hexagonal lithium beryllium arsenide LiBeAs (11-20) in P6_3mc, thickness t = 5.8 Å by HSE06 => surface energy 0.88 J/m²
orthorhombic Ba-Sr-Pd compound Ba3Sr2Pd (010) in Immm, thickness t = 9.3 Å by r²SCAN+SOC (remark: doubtful: it includes the strain energy of another functional's geometry) => surface energy 0.35 J/m²
cubic Rh-Ga compound Rh3Ga (111) in Pm-3m, thickness t = 8.8 Å by r2SCAN => surface energy 1.60 J/m²
rhombohedral tantalum niobium tungsten carbide TaNb2WC4 (11-20) in R3m, thickness t = 7.8 Å by HSEsol (remark: doubtful: it includes the strain energy of another functional's geometry) => surface energy 3.42 J/m²
tetragonal Zr-Co-Ni compound Zr4CoNi (100) in I422, thickness t = 9.5 Å by HSE06 (remark: doubtful: it includes the strain energy of another functional's geometry) => surface energy 1.81 J/m²
Ag3InGa3 in P63/mmc, (0001) surface, 4.7 Å film by r2SCAN => surface energy 0.55 J/m²
Pd7Ag6 in R-3m, (10-11) surface, 8.8 Å film by r2SCAN => surface energy 1.20 J/m²
orthorhombic calcium platinum silicide CaPtSi (010) in Pnma, thickness t = 6.5 Å by r²SCAN+SOC (remark: doubtful: it includes the strain energy of another functional's geometry) => surface energy 1.12 J/m²
tetragonal cadmium tin tungsten oxide CdSnWO6 (100) in P4_2nm, thickness t = 9.7 Å by r²SCAN+rVV10 => surface energy 1.19 J/m²
Au4Cu in I4/mmm, (101) surface, 11.3 Å film by r²SCAN+SOC (remark: doubtful: it includes the strain energy of another functional's geometry) => surface energy 1.22 J/m² [experiment: Cu0.2Au0.8 (alloy): mean surface energy = 1.14 J/m² (1123 K)]
rhombohedral strontium titanium oxide SrTiO3 (10-11) in R-3, thickness t = 17.8 Å by PBEsol+U (remark: doubtful: it includes the strain energy of another functional's geometry) => surface energy 0.93 J/m²
monoclinic Sn3AsTe2 (001) in C2/m, thickness t = 19.7 Å by WC (remark: doubtful: it includes the strain energy of another functional's geometry) => surface energy 0.29 J/m²
Ba2Mg3Pt2 in C2/m, (110) surface, 12.0 Å film by MACE-MPA-0 (machine-learned potential) => surface energy 0.71 J/m²
Ti6NO in P-31c, (10-11) surface, 8.0 Å film by SevenNet-l3i5 (machine-learned potential) => surface energy 1.25 J/m²
orthorhombic Ga3NPSb (100) in Imm2, thickness t = 7.3 Å by PBEsol => surface energy 0.49 J/m²
tetragonal Mg-Ga-Sn compound Mg4GaSn (101) in P4/mmm, thickness t = 15.2 Å by r²SCAN+D3(BJ)-ATM => surface energy 0.72 J/m²
monoclinic Mn-Ni-Zn compound Mn2Ni4Zn3 (001) in C2/m, thickness t = 14.7 Å by PBEsol => surface energy 1.82 J/m²
ScAu5 in P-62m, (10-10) surface, 8.6 Å film by PET-OMAD-S (machine-learned potential) => surface energy 1.19 J/m²
cubic titanium ruthenium iron germanide TiRuFeGe (110) in F-43m, thickness t = 8.3 Å by PBEsol => surface energy 2.49 J/m²
Nb8Ru in I4/mmm, (101) surface, 6.1 Å film by PET-OMat-S (machine-learned potential) => surface energy 2.40 J/m²
tetragonal Co5BSi2 (101) in I4/mcm, thickness t = 7.7 Å by r2SCAN => surface energy 2.09 J/m²
trigonal Nb-W-Mo compound Nb3W2Mo4 (10-10) in P-3m1, thickness t = 7.8 Å by PET-MAD-S 1.6 (machine-learned potential) => surface energy 3.15 J/m²
rhombohedral Sc-Hf-Pd compound Sc3HfPd4 (11-20) in R-3m, thickness t = 9.3 Å by r2SCAN => surface energy 1.34 J/m²
trigonal strontium calcium oxide SrCa2O3 (10-10) in P-3m1, thickness t = 12.0 Å by PBEsol => surface energy 1.89 J/m²
monoclinic Ag2CdSiSSe3 (010) in Cm, thickness t = 4.1 Å by LDA (remark: doubtful: it includes the strain energy of another functional's geometry) => surface energy 0.49 J/m²
tetragonal Ir-Ni compound Ir4Ni (100) in I4/m, thickness t = 14.9 Å by r2SCAN => surface energy 3.37 J/m²
C54 TiGe2 in Fddd, (110) surface, 4.3 Å film by HSE06 (remark: doubtful: it includes the strain energy of another functional's geometry) => surface energy 1.50 J/m²
Nb6Mo5Ge in Immm, (001) surface, 6.8 Å film by r2SCAN => surface energy 2.97 J/m²
tetragonal Hf2NbCN2 (100) in I4mm, thickness t = 9.5 Å by rev-vdW-DF2 (remark: doubtful: it includes the strain energy of another functional's geometry) => surface energy 3.24 J/m²
FrRbO4 in C2/m, (010) surface, 8.5 Å film by MS0 (remark: doubtful: it includes the strain energy of another functional's geometry) => surface energy 0.24 J/m²
L11-ordered AuCu (10-10), thickness t = 12.2 Å by PBEsol => surface energy 1.31 J/m²
orthorhombic Rb2TeSe2 (110) in Cmc2_1, thickness t = 19.0 Å by MS0 (remark: doubtful: it includes the strain energy of another functional's geometry) => surface energy 0.18 J/m²